Cu3Ca2Ge2 (C2/m); r2SCAN (remark: metallic, and in good metals electrons carry most of the heat); bulk over shear modulus 1.83; longitudinal sound speed 4.75 km/s; transverse sound speed 2.67 km/s; mean sound speed 2.97 km/s; Debye temperature 337 K; minimum lattice thermal conductivity 0.81 W/(m K)